| Crystal | Symmetry | Theory | Result | observed |
|---|---|---|---|---|
| C7H14CuN4S2 | P2_1 | r2SCAN+rVV10 shifted to the HSE06 gap | long-wavelength index of refraction 1.77; high-frequency dielectric constant 3.13; index of refraction at 589 nm 1.81; Δn (long-wavelength limit) 0.253; birefringence Δn at 589 nm 0.294; Abbe's number 20 | - |
| Ag2HgBr3Cl | Cm | r2SCAN+rVV10 shifted to the HSE06 gap | long-wavelength index of refraction 2.19; high-frequency dielectric constant 4.81; index of refraction at 589 nm 2.34; Δn (long-wavelength limit) 0.213; birefringence Δn at 589 nm 0.295; photon energy hν at the 1 per micron onset of direct absorption 2.59 eV | - |
| C3H10CdCl3N | Pnma | r2SCAN+rVV10 shifted to the HSE06 gap | long-wavelength index of refraction 1.67; high-frequency dielectric constant 2.79; index of refraction at 589 nm 1.69; Δn (long-wavelength limit) 0.018; birefringence Δn at 589 nm 0.020; Abbe's number 46 | - |
| Ba3As2 | P-3m1 | r2SCAN+rVV10 shifted to the HSE06 gap | long-wavelength index of refraction 2.89; high-frequency dielectric constant 8.34; index of refraction at 589 nm 3.18; Δn (long-wavelength limit) 0.126; birefringence Δn at 589 nm 0.294; photon energy hν at the 1 per micron onset of direct absorption 1.09 eV | - |
| C12H5Cl2N5O7 | P-1 | r2SCAN+rVV10 shifted to the HSE06 gap | long-wavelength index of refraction 1.96; high-frequency dielectric constant 3.82; index of refraction at 589 nm 2.08; Δn (long-wavelength limit) 0.569; birefringence Δn at 589 nm 0.734; Abbe's number 8.0 | - |
| NaTmGe2O6 | C2/c | r2SCAN shifted to the HSE06 gap | long-wavelength index of refraction 1.72; high-frequency dielectric constant 2.95; index of refraction at 589 nm 1.74; Δn (long-wavelength limit) 0.024; birefringence Δn at 589 nm 0.025; Abbe's number 52 | - |
| SrNp(PO4)2 | Cmce | r2SCAN shifted to the HSE06 gap | long-wavelength index of refraction 1.75; high-frequency dielectric constant 3.07; index of refraction at 589 nm 1.78; Δn (long-wavelength limit) 0.040; birefringence Δn at 589 nm 0.042; Abbe's number 43 | - |
| Sr2CuRuO6 | Cm | r2SCAN shifted to the HSE06 gap | long-wavelength index of refraction 3.43; high-frequency dielectric constant 11.8; index of refraction at 589 nm 2.71; Δn (long-wavelength limit) 0.401; birefringence Δn at 589 nm 1.577; photon energy hν at the 1 per micron onset of direct absorption 1.42 eV | - |
| MnInTaO6 | P4_2nm | r2SCAN+U shifted to the HSE06 gap | long-wavelength index of refraction 2.31; high-frequency dielectric constant 5.35; index of refraction at 589 nm 2.42; Δn (long-wavelength limit) 0.083; birefringence Δn at 589 nm 0.077; Abbe's number 15 | - |
| K3Dy2TmSe6 | C2/m | r2SCAN+rVV10 shifted to the HSE06 gap | long-wavelength index of refraction 2.28; high-frequency dielectric constant 5.18; index of refraction at 589 nm 2.41; Δn (long-wavelength limit) 0.122; birefringence Δn at 589 nm 0.167; Abbe's number 12 | - |
| CsRb2KAu4 | R-3m | r2SCAN shifted to the HSE06 gap + SOC | long-wavelength index of refraction 2.61; high-frequency dielectric constant 6.79; index of refraction at 589 nm 3.31; Δn (long-wavelength limit) 0.007; birefringence Δn at 589 nm 0.023; photon energy hν at the 1 per micron onset of direct absorption 1.49 eV | - |
| LiNbI6 | C2/m | r2SCAN+rVV10 shifted to the HSE06 gap | long-wavelength index of refraction 3.00; high-frequency dielectric constant 9.00; index of refraction at 589 nm 2.92; Δn (long-wavelength limit) 0.246; birefringence Δn at 589 nm 0.910; photon energy hν at the 1 per micron onset of direct absorption 1.10 eV | - |
| C10H8O8Zn | C2/c | r2SCAN+rVV10 shifted to the HSE06 gap | long-wavelength index of refraction 1.89; high-frequency dielectric constant 3.57; index of refraction at 589 nm 2.06; Δn (long-wavelength limit) 0.331; birefringence Δn at 589 nm 0.537; Abbe's number 4.4 | - |
| PbBi2Po2S2 | R-3m | r2SCAN+rVV10 shifted to the HSE06 gap | long-wavelength index of refraction 4.52; high-frequency dielectric constant 20.4; index of refraction at 589 nm 6.08; Δn (long-wavelength limit) 0.235; birefringence Δn at 589 nm 0.991; photon energy hν at the 1 per micron onset of direct absorption 1.02 eV | - |
| Sr2YFe2AlO7 | Ima2 | r2SCAN+U shifted to the HSE06 gap | long-wavelength index of refraction 1.96; high-frequency dielectric constant 3.83; index of refraction at 589 nm 2.02; Δn (long-wavelength limit) 0.022; birefringence Δn at 589 nm 0.041; photon energy hν at the 1 per micron onset of direct absorption 2.71 eV | - |
| Ba2GeO4 | Pnma | r2SCAN shifted to the HSE06 gap | long-wavelength index of refraction 1.73; high-frequency dielectric constant 3.00; index of refraction at 589 nm 1.76; Δn (long-wavelength limit) 0.007; birefringence Δn at 589 nm 0.006; Abbe's number 43 | refractive index 1.83 (orthorhombic, at 589 nm, least principal value) |
| Li2CrHf2S6 | C2/m | r2SCAN shifted to the HSE06 gap | long-wavelength index of refraction 2.71; high-frequency dielectric constant 7.33; index of refraction at 589 nm 2.48; Δn (long-wavelength limit) 0.565; birefringence Δn at 589 nm 0.340; photon energy hν at the 1 per micron onset of direct absorption 1.40 eV | - |
| Ba2SrWO6 | C2/m | r2SCAN shifted to the HSE06 gap | long-wavelength index of refraction 2.03; high-frequency dielectric constant 4.11; index of refraction at 589 nm 2.08; Δn (long-wavelength limit) 0.015; birefringence Δn at 589 nm 0.017; Abbe's number 28 | - |
| CoPdCl4 | C2/c | r2SCAN+U+rVV10 shifted to the HSE06 gap | long-wavelength index of refraction 2.02; high-frequency dielectric constant 4.08; index of refraction at 589 nm 2.09; Δn (long-wavelength limit) 0.309; birefringence Δn at 589 nm 0.366; Abbe's number 16 | - |
| TlMn2In2Cl7 | C2/m | r2SCAN+U+rVV10 shifted to the HSE06 gap | long-wavelength index of refraction 2.02; high-frequency dielectric constant 4.09; index of refraction at 589 nm 2.09; Δn (long-wavelength limit) 0.024; birefringence Δn at 589 nm 0.027; Abbe's number 20 | - |
| LiBiMnCl6 | P-31c | r2SCAN+U+rVV10 shifted to the HSE06 gap | long-wavelength index of refraction 1.97; high-frequency dielectric constant 3.87; index of refraction at 589 nm 2.02; Δn (long-wavelength limit) 0.053; birefringence Δn at 589 nm 0.058; Abbe's number 24 | - |
| K3NpF8 | I4/mmm | r2SCAN shifted to the HSE06 gap | long-wavelength index of refraction 1.50; high-frequency dielectric constant 2.24; index of refraction at 589 nm 1.51; Δn (long-wavelength limit) 0.007; birefringence Δn at 589 nm 0.008; Abbe's number 49 | - |
| Sr4Fe4O11 | Cmmm | r2SCAN+U shifted to the HSE06 gap | long-wavelength index of refraction 2.59; high-frequency dielectric constant 6.70; index of refraction at 589 nm 3.81; Δn (long-wavelength limit) 0.466; birefringence Δn at 589 nm 1.888; photon energy hν at the 1 per micron onset of direct absorption 1.88 eV | - |
| KNaEuTaO5 | P4/nmm | r2SCAN shifted to the HSE06 gap | long-wavelength index of refraction 1.79; high-frequency dielectric constant 3.22; index of refraction at 589 nm 1.82; Δn (long-wavelength limit) 0.023; birefringence Δn at 589 nm 0.029; Abbe's number 35 | - |